The (010) surface plane of As2Ca (P21/m, no. 11) (5.7 Å thick layer) was studied in SCAN (remark: doubtful: it includes the strain energy of another functional's geometry), where its specific surface energy equals 0.80 J/m².
Within MACE-MPA-0 (machine-learned potential), Ga substituting for Zn in SrMgZn2F8 (Cmmm) (1 in 8) is found to have a ΔE_sub of -0.65 eV.
Within MS0, substitutional As on the Se site in BiOSe (I4/mmm, no. 139) (1 of 10 replaced) is found to have a total spin magnetic moment of the cell of 1 μB and a maximum local spin moment of 0.194 μB.
Neutral F in an interstitial position in Hg2Se3TeZn2 (P-4m2, no. 115) (pure-element reservoirs, 32-atom supercell) was studied in N12 (remark: doubtful: it includes the strain energy of another functional's geometry), where its ΔEf equals -1.79 eV.
Substitutional Sn on the Al site (site 1 of 3) in Al4Cu3La2Pd (P-4m2, no. 115) (1 of 16 replaced) was studied in r²SCAN, where its electronic density of states near the Fermi level (within about 0.4 eV) equals 0.594 states/eV per atom.
Zn substituting for Al in TiRuRhAl (F-43m) (1 in 8) was studied in optB88-vdW, where its electronic density of states near the Fermi level (within about 0.4 eV) equals 0.247 states/eV per atom.
Within PBEsol+SOC, the (110) surface plane of MgRh2Ta (P4/mmm, no. 123) (10.7 Å thick layer) is found to have a work function φ of 4.50 eV.
Within r²SCAN, the (010) surface of SnSiO4 (Cmmm) (12.9 Å film) is found to have a mean distance to the closest neighbouring atom of 1.844 Å, a slab thickness d between the centres of the outermost atoms of 12.10 Å and a closest atom–atom distance of 1.740 Å.
CaNbPd6 (P4/mmm, no. 123) was studied in GGA-PBEsol (remark: doubtful), where its electronic density of states near the Fermi level (within about 0.4 eV) equals 0.501 states/eV per atom.
Within r2SCAN+SOC, the (010) surface plane of Au9Ca3Sn2 (C2/m, no. 12) (10.4 Å thick layer) is found to have a work function φ of 4.58 eV.
The (10-10) surface of MgLaAu4Zn2 (R-3m) (3.9 Å film) was studied in GGA-PBEsol, where its specific surface energy equals 1.08 J/m².
The (0001) surface plane of Co3V (R-3m, no. 166) (8.0 Å thick layer) was studied in r2SCAN+rVV10 (remark: doubtful: it includes the strain energy of another functional's geometry), where its specific surface energy equals 2.40 J/m².
Al2AsBP2 (I-4m2, no. 119) was studied in GGA-PBEsol, where its lowest Γ-point phonon frequency excluding acoustic modes (imaginary reported as negative) equals 91.96 cm^-1.
Within HSEsol, the (11-20) surface of KLi2AsBr6 (R-3) (6.7 Å film) is found to have an ionization energy of 7.49 eV.
Within GGA-PBEsol, the (10-10) surface plane of BaCuO2 (P3121, no. 152) (11.4 Å thick layer) is found to have an electronic density of states near the Fermi level (within about 0.2 eV) of 0.559 states/eV per atom.
Within GGA-PBEsol, MgY4In3 (I4/mmm) is found to have an electronic density of states near the Fermi level (within about 0.2 eV) of 0.662 states/eV per atom, a G_Hill of 27.58 GPa, an isotropic Young's modulus in the Voigt–Reuss–Hill (VRH) scheme of 71.80 GPa, a second-order elastic constant C11 of 118.1 GPa, a second-order elastic constant C12 of 8.02 GPa and a second-order elastic constant C13 of 54.99 GPa.
Ta substituting for Hf in tetragonal SrHfO3 (I4/mcm) (25% Ta) was studied in AM05 (remark: doubtful), where its total spin magnetic moment of the cell equals 0.209 μB and its maximum local spin moment equals 0.113 μB.
Within HSE03, HfZr3S8 (P2/m) is found to have a calculated lowest direct bandgap of 1.654 eV and an orientationally averaged effective hole mass (harmonic average) of 0.767 m_0.
The (11-20) surface plane of As2Ga3InN2 (P3m1, no. 156) (7.2 Å thick layer) was studied in HSE03 (remark: doubtful: it includes the strain energy of another functional's geometry), where its specific surface energy equals -0.19 J/m².
Ba3NSn (P63/mmc, no. 194) was studied in r²SCAN, where its cell parameter a equals 7.703 Å and its c equals 6.713 Å.
Within GGA-PBEsol, a neutral Cr vacancy (4-fold site) in Cr6MgP4 (P-6m2, no. 187) (pure-element reservoirs, 33-atom supercell) is found to have a ΔEf of 0.80 eV.
A neutral B vacancy in SrB2NbO6 (R-3) (30-atom cell) was studied in PBEsol+DMFT, where its max. long-lived d moment (PM state) equals 0.022 μB and its max. d-shell μ_inst equals 1.380 μB.
Within r2SCAN+D3(BJ), a sheet of Hf4PtS10 (C2/m, no. 12) (1 ML) is found to have an electron affinity χ of 5.05 eV.
KLiO (Cmce, no. 64) was studied in r2SCAN+D3(BJ)-ATM, where its average volume per atom equals 14.2 A^3/atom.
Au2GaTi (P4/mmm, no. 123) was studied in TM, where its net magnetization equals 0.22 μB/atom.
Within HSE, Fe substituting for Si in tetragonal SiS2 (I-42d) (25% Fe) is found to have a calculated maximum bandgap in the neighbourhood of the Fermi energy of 1.624 eV, a calculated E_gap (HOMO-LUMO) of 0.438 eV, a total spin magnetic moment of the cell of 4 μB and a maximum local spin moment of 3.527 μB.
Within HSE, VRu4Ge3 (I4/mmm) is found to have a net magnetization of 0.14 μB/atom.
A neutral Ge vacancy (site 5 of 9) in Ge9Si2Sn (Cm, no. 8) (simulation box of 36 atoms) was studied in r²SCAN, where its mean outward NN displacement Δr around the defect equals -0.161 Å and its largest displacement of a host atom equals 0.264 Å.
TaTi8 (I4/mmm, no. 139) was studied in r²SCAN, where its electronic density of states near the Fermi level (within about 0.2 eV) equals 1.492 states/eV per atom.
A (100) film of HfSi2Ta2Zr (~8 Å thick, outermost Ta replaced by Mo) was studied in r²SCAN, where its net magnetization equals 0.17 μB/atom.
Within HSE, Al3In3P4Sb2 (P1, no. 1) is found to have a calculated maximum bandgap in the neighbourhood of the Fermi energy of 0.682 eV and a calculated E_gap (HOMO-LUMO) of 0.682 eV.
The (100) surface plane of RuTa5 (C2/m, no. 12) (4.8 Å thick layer) was studied in r²SCAN, where its electronic density of states near the Fermi level (within about 0.2 eV) equals 0.947 states/eV per atom.